DFT results

formula & symmetry & case & method & remark & result \\
\hline
dissociative ionization of gaseous TiCl2Br2 into TiClBr2 + Cl⁺ + 2 e⁻ by electron impact & - & - & r2SCAN-D4//ωB97X-D3(BJ) & not checked against measurements & thermochemical threshold at 0 K 17.19 eV \\
the gas-phase reaction Ir(CO)3(NO) → Ir(CO)2(NO) + CO & - & - & a collision-limit estimate on r2SCAN-D4//PBE0-D3(BJ) & not checked against measurements & log10 of the upper-bound first-order rate constant (s⁻¹) in the high-pressure limit at 200 °C 2.2; log10 of the upper-bound first-order rate constant (s⁻¹) in the high-pressure limit at 300 °C 5.1; log10 of the upper-bound first-order rate constant (s⁻¹) in the high-pressure limit at 400 °C 7.0 \\
gaseous GaEt3⁺ & - & doublet, cation of: triethylgallium (TEGa) & ωB97X-D3(BJ) & - & Hirshfeld atomic charge of Ga 0.64 e; least positive Hirshfeld charge on one ethyl ligand 0.03 e; most positive Hirshfeld charge on one ethyl ligand 0.30 e; Hirshfeld spin density on Ga 0.14; lowest Hirshfeld spin population on one ethyl ligand 0.07; highest Hirshfeld spin population on one ethyl ligand 0.74 \\
amorphous In-Ga oxide (In:Ga = 1:1) & - & - & TASK & a learned potential made the glass; not checked against measurements & average effective mass of electrons 0.290 m₀ \\
perovskite-type SrTiO3 & - & (111) film at +1% biaxial strain, space group Cc, pseudocubic axes a ≤ b ≤ c & LDA & the same calculation in r2SCAN+rVV10 missed its lab check; functionals disagree on how polar it is; the cell is polar, so this may be a frozen ferroelectric's response; r2SCAN+rVV10 missed a lab check of how strain shifts anatase's soft mode; omits the quantum motion that keeps real SrTiO3 non-polar & soft-mode frequency along the a axis 30 cm⁻¹; wavenumber of the soft transverse optical phonon polarised along b 30 cm⁻¹; soft-mode frequency (E ∥ c) 30 cm⁻¹; soft-mode dielectric strength normalised to the sum over all polar phonons (E ∥ a) 0.68; ratio of the soft-mode dielectric strength to the ionic permittivity along b 0.13; soft-mode share of the c-axis lattice permittivity 0.13 \\
SiH3SiH adsorbed on Si/Ti-terminated C54-TiSi2(131) (axes a < b < c) & - & - & r2SCAN+rVV10//rev-vdW-DF2 & the same calculation in rev-vdW-DF2 missed its lab check; an adsorbate has partly split & formation energy relative to SiH4(g) and H2(g) -1.89 eV \\
tetragonal (P42/nmc) HfO2 with Y on 6.25% of the cation sites, compensating vacancies on 1.56% of the O sites and uncompensated vacancies on 1.56% of the O sites & - & stress-free, one quasi-random Hf30Y2O62 cell & r2SCAN & not checked against measurements; the tetragonal cell is distorted, and is tetragonal only on average & average ion-clamped dielectric constant ε∞ 4.80 \\
amorphous sp² network of BN & - & one H2 molecule, in the limiting constriction of one cell, whose centre lies 1.6 Å from the nearest atom of the undistorted network, shortest contact 1.50 Å for H···N & PBE0-D3(BJ) on r2SCAN+rVV10 geometries & not checked against measurements; the glass is a bond-switching model; for the intact gas, which may also react with the glass; the gas reacts beyond the saddle & activation energy for permeation, from the gas phase to the top of the easiest path through the glass 2.09 eV; diffusion energy barrier ΔE_diff (top of the easiest pathway through the glass, with the lowest-energy site as zero) 2.25 eV \\
bare amorphous InGaZnO4 & - & Co atom (bonded to 7 C, and to Ga of the surface) of intact adsorbed CoCp(CO)2, coverage 0.86 per nm² & r2SCAN on r2SCAN+rVV10 geometries & one small patch, and a learned potential made the glass; a bond of the surface opens & ground-state q_Bader(Co) 0.47 e; final-state partial charge on Co from Bader analysis, including the charge of the core hole 0.35 e; adsorbate's uptake of Bader electrons in response to core ionisation (overstates the charge transfer) 0.37 \\
cubic W & Im-3m & under [111] uniaxial compressive stress & r2SCAN & - & compressive load per unit instantaneous area at 0.8% axial shortening 3.37 GPa; compressive load per unit instantaneous area at 2% axial shortening 8.84 GPa; compressive load per unit instantaneous area at 4% axial shortening 19.3 GPa; compressive load per unit instantaneous area at 6% axial shortening 32.2 GPa; compressive load per unit instantaneous area at 8% axial shortening 47.8 GPa; compressive load per unit instantaneous area at 10% axial shortening 65.9 GPa \\
α-Ga2O3 & R-3c & W substituting for Ga, Δμ_W = 0 eV, Δμ_Ga = 0 eV, relative to the elemental phases & r2SCAN with HSE06 band edges & not checked against measurements & defect formation energy at the valence band maximum (q = +3) -7.76 eV; defect formation energy at the valence band maximum (q = +2) -4.89 eV; defect formation energy at the valence band maximum (q = +1) -1.47 eV; defect formation energy at the valence band maximum (q = 0) 2.73 eV; formation energy ΔEf with the Fermi level at the center of the bandgap -0.80 eV \\
hexagonal VSi2 & P6222 & vanadium on the Si site & r2SCAN + defect scattering theory & not checked against measurements; only the initial slope, as a whole at.% may add far less & average residual resistivity per at.% over crystal directions, dilute limit 58.8 μΩ cm per at.%; specific residual resistivity along the a axis (dilute limit) 69.4 μΩ cm per at.%; residual resistivity increase per at.% of defects along [001], dilute limit 37.6 μΩ cm per at.% \\
α-cristobalite SiO2(101) slab with single (Q3) silanols at a coverage of 4.9 nm⁻² & - & Si atom (in C4H11NSi; bonded to H and N, and to O of the surface) of the adsorbed product of the step O-SiH2(NEt2)* + H → O-SiH(NEt2)* + H2 (earlier: SiH2(NEt2)2 binds at O-H and loses NEt2 as HNEt2), surface coverage 0.61 nm⁻² & HSE06 ΔSCF on r2SCAN+rVV10 geometries & its lab check passed, but had no case like this; the product may have lower forms & Si 2p3/2 binding energy (referenced to the vacuum level of the adsorbate-free surface, calibrated to one measured line) 107.16 eV; Si 2p3/2 relative binding energy (substrate line set to zero) -1.53 eV \\
wurtzite GaN & P63mc & Mn on Ga's site, charge 0, spin 2, about C3v symmetry, nucleus: N with 3 Ga at 1.92 to 1.96 Å and 1 Mn at 2.00 Å, 2.0 Å from the atom with the most spin, mean of 3 alike & HSE06 & - & principal component of A(¹⁴N) with the smallest absolute value 1.25 MHz; intermediate-magnitude principal value of the ¹⁴N hyperfine tensor 2.68 MHz; largest-magnitude principal value of the ¹⁴N hyperfine tensor 4.03 MHz; core-polarization contribution to the ¹⁴N isotropic hyperfine coupling constant -0.33 MHz \\
amorphous Si3N4 with 4.3 NH2 and 4.3 NH per nm² & - & etch step (*N)3SiF + HF(g) + H2O(g) → (*N)2SiF2 + *NH + H2O(g) (HF breaking the Si-N back bond, with H2O as the proton's relay), Si site, starting bonds (Å): F 1.59, N 1.73, N 1.76, N 1.78, cell 1.16 nm² & r2SCAN+rVV10 & not checked against measurements; its edge-sharing tetrahedra may be unusually reactive; one patch of a glass that a learned potential made; one site of one small amorphous model; the surface is metastable, as it has a lower form & overall reaction energy, separated reactants to separated products -0.50 eV \\
bare CoSi2(111), ending in a Si-Co-Si trilayer & - & F atom (in F3Si; bonded to Si; one of 3 alike) of reacted SiF4 (split into F3Si (on Co) and F (on Si)), coverage 0.91 per nm² & r2SCAN on r2SCAN+rVV10 geometries & other products may be lower & ground-state q_Bader(F) -0.84 e; final-state partial charge on F from Bader analysis, including the charge of the core hole -0.04 e; adsorbate's uptake of Bader electrons in response to core ionisation (overstates the charge transfer) 0.54 \\
amorphous In2O3 containing an H_i defect & - & realization no. 4 of the 180-atom cell, electron chemical potential at the CBM, atomic reference ½H2 & HSE06 (relaxed in HSE06) & a learned potential made the glass; not checked against measurements; includes a lasting rearrangement of the glass & formation energy of the charge -1 defect at its most stable site as an OH group with two electrons trapped alongside -0.04 eV \\
AlN(0001), with NH2 on three in four of the top Al atoms and NH3 on the rest & - & etch step *Al + *NH2 + HI(g) → *Al-I + NH3(g) (HI turning NH2 into NH3), 1.00 nm² cell & rev-vdW-DF2//r2SCAN+rVV10 & not checked against measurements; the polar slab has an unscreened field & energy of reaction for the most favourable site examined, with reactants and products at infinite separation -0.34 eV; adsorbed product complex energy with respect to the isolated reactants -0.27 eV \\
ScNi2In & Fm-3m & - & r2SCAN & - & length of lattice vector a 6.2221 angstrom \\
non-crystalline Al2O3 with 7.2 surface OH groups per square nanometer & - & reaction [C6H5S]* + MoCl5 → Cl* + [C6H5S]MoCl4 at a full inhibitor layer of benzenethiol (bound by PhSH + OH* → C6H5S* + H2O; 2.7 per nm²), surface cell area 1.11 nm², p = 10 Pa & transition-state theory on HSE06-D3(BJ)//r2SCAN+rVV10 & not checked against measurements; a higher saddle may lie on the way; a lower path may exist; from a constrained structure, not a true saddle; in the adsorbed product the ligand only bridges to the surface; one patch of a glass that a learned potential made; the slab has a lower form; the top may be a constrained point on the way into the layer; with estimated vibrations & log10 of the net turnover frequency in s⁻¹ at 250 °C, neglecting competing reactions 4.1; log10 of the net turnover frequency in s⁻¹ at 400 °C, neglecting competing reactions 4.0; log10 of the net turnover frequency in s⁻¹ at 550 °C, neglecting competing reactions 3.6 \\
gas-phase ion-pair formation e⁻ + SeCl(NHMe) → SeCl⁻ + NHMe⁺ (rearranged) + e⁻ & - & - & PBE0-D3(BJ)//ωB97X-D3(BJ) & not checked against measurements & thermochemical threshold at 0 K 6.21 eV \\
amorphous phase of La2Si2O7 & - & reaction Si-O + H2O → Si-OH + H-O of one molecule with one Si-O bond, scission of one typical 1.6 Å bond, first shell of attacked Si: 4 O, of departing O: 1 Si + 2 La, O-centered angles involving this bond 124° and 134° & PBE0-D3(BJ) on r2SCAN+rVV10 geometries & barely checked against measurements; a learned potential made the glass; other bonds change too; probably about 0.2 eV too low, to judge by coupled cluster on molecules; the search is unsure in glasses with a metal; the highest of 3 saddles; a higher saddle may lie on the way & saddle-point energy (isolated molecule + pristine glass taken as zero) 1.17 eV \\
wurtzite CdS & - & C substituting for Cd & G₀W₀@r2SCAN + r2SCAN+rVV10 relaxation energies & not converged with the cell's size; not checked against measurements & charge-state transition level (2+/+) referenced to the VBM 1.27 eV; charge-state transition level (+/0) referenced to the VBM 2.37 eV \\
otherwise clean Si(001)-(2×1) surface & - & band of the Ge-Cl stretch of Cl bonded to Ge (one mode per cell) at the reacting site before the step H* + Cl* → HCl(g) (at neighbouring atoms of two dimers in one row (Si-H and Ge-Cl)), in-plane cell area of 2.4 nm² & rev-vdW-DF2 & - & harmonic normal-mode frequency 351 cm⁻¹ \\